Simulation summary

Q: What does DFT (PBE) give for the (110) surface of Fe2PtNi in Pmmm (4.3 Å film)?
A: The mean nearest-neighbor separation is 2.463 angstrom, the vertical distance between the film's topmost and bottommost nuclei is 2.220 angstrom and the closest atom–atom distance is 2.422 angstrom.

Q: What does DFT (PBE) give for AuNaTe (11$\bar{2}$0) in P6$_3$/mmc, No. 194 (4.7 Å slab)?
A: The mean nearest-neighbor separation is 2.762 angstrom, the vertical distance between the film's topmost and bottommost nuclei is 3.319 angstrom and the closest atom–atom distance is 2.627 angstrom.

Q: What does DFT (PBEsol) give for ordered Mg$_{0.5}$Zn$_{0.5}$S$_{0.25}$Te$_{0.75}$ (010) in Cm, No. 8 (10.6 Å slab)?
A: The mean nearest-neighbor separation is 2.488 angstrom, the vertical distance between the film's topmost and bottommost nuclei is 9.332 angstrom and the closest atom–atom distance is 2.301 angstrom.

Q: What does r2SCAN meta-GGA give for C54 TiGe$_2$ (010) in Fddd, No. 70 (6.4 Å slab)?
A: The mean nearest-neighbor separation is 2.601 angstrom, the vertical distance between the film's topmost and bottommost nuclei is 5.459 angstrom and the closest atom–atom distance is 2.538 angstrom.

Q: What does DFT (PBEsol) give for ordered PbTe$_{0.25}$S$_{0.25}$Se$_{0.5}$ (100) in I4/mmm, No. 139 (12.3 Å slab)?
A: The mean nearest-neighbor separation is 2.863 angstrom, the vertical distance between the film's topmost and bottommost nuclei is 9.919 angstrom and the closest atom–atom distance is 2.731 angstrom.

Q: What does DFT (PBE) give for ordered Ga$_{0.8}$Al$_{0.2}$As (100) in I$\bar{4}$, No. 82 (18.2 Å slab)?
A: The mean nearest-neighbor separation is 2.504 angstrom, the vertical distance between the film's topmost and bottommost nuclei is 18.06 angstrom and the closest atom–atom distance is 2.459 angstrom.

Q: What does DFT (PBEsol) give for NbTiSi$_4$ (110) in F222, No. 22 (6.2 Å slab)?
A: The mean nearest-neighbor separation is 2.440 angstrom, the vertical distance between the film's topmost and bottommost nuclei is 5.553 angstrom and the closest atom–atom distance is 2.368 angstrom.

Task: estimate the DFT (PBE) result for MoGeSi (100) in I4mm, No. 107 (4.9 Å slab).
Answer: mean nearest-neighbor separation 2.502 angstrom, vertical distance between the film's topmost and bottommost nuclei 3.651 angstrom and closest atom–atom distance 2.362 angstrom

Task: estimate the DFT-LDA result for the (010) surface of NbWMo in Fmm2 (9.0 Å film).
Answer: mean nearest-neighbor separation 2.686 angstrom, vertical distance between the film's topmost and bottommost nuclei 6.768 angstrom and closest atom–atom distance 2.655 angstrom

Q: What does DFT (PBE) give for Hf$_3$O$_8$ (010) in Cmmm, No. 65 (16.8 Å slab)?
A: The mean nearest-neighbor separation is 2.053 angstrom, the vertical distance between the film's topmost and bottommost nuclei is 16.02 angstrom and the closest atom–atom distance is 1.967 angstrom.

Q: What does DFT (PBE) give for Ta$_5$ZrC$_6$ (100) in C2/m, No. 12 (14.4 Å slab)?
A: The mean nearest-neighbor separation is 2.196 angstrom, the vertical distance between the film's topmost and bottommost nuclei is 12.80 angstrom and the closest atom–atom distance is 2.101 angstrom.

Q: What does DFT (PBEsol) give for ordered Ga$_{0.5}$Al$_{0.5}$N (110) in P4/mmm, No. 123 (10.4 Å slab)?
A: The mean nearest-neighbor separation is 2.047 angstrom, the vertical distance between the film's topmost and bottommost nuclei is 8.430 angstrom and the closest atom–atom distance is 1.989 angstrom.

Q: What does DFT (PBEsol) give for Ag$_3$Pt (111) in Pm$\bar{3}$m, No. 221 (4.6 Å slab)?
A: The mean nearest-neighbor separation is 2.757 angstrom, the vertical distance between the film's topmost and bottommost nuclei is 2.423 angstrom and the closest atom–atom distance is 2.757 angstrom.

Task: estimate the DFT (PBEsol) result for CuAgS (100) in Cmcm, No. 63 (5.8 Å slab).
Answer: mean nearest-neighbor separation 2.261 angstrom, vertical distance between the film's topmost and bottommost nuclei 4.484 angstrom and closest atom–atom distance 2.150 angstrom

Task: estimate the DFT (PBE) result for ScYO$_3$ in R3c, No. 161 (remark: doubtful).
Answer: mean nearest-neighbor separation 2.112 angstrom and cell length c 14.55 angstrom

Q: What does DFT (PBE) give for MnMg$_2$B$_6$ (001) in C2/m, No. 12 (6.2 Å slab)?
A: The mean nearest-neighbor separation is 1.883 angstrom, the vertical distance between the film's topmost and bottommost nuclei is 4.350 angstrom and the closest atom–atom distance is 1.632 angstrom.